We ran WC on V2Pd2AgAu (C2) (remark: doubtful: it includes the strain energy of another functional's geometry) and found that its E_mix (ref. VPdAu and VPdAg, both C2/c) is -5.093 meV/atom.